Computed values

Crystal	Symmetry	Theory	Electron effective mass [m_e]
SnAg2MgSe4	I-42m	HSEsol	0.13
Ga2In3P5	R3m	r2SCAN	0.10
Cd2HgS2Se	R3m	r²SCAN+D3(BJ)-ATM	0.07
AuK2As	Cmcm	HSE06	0.32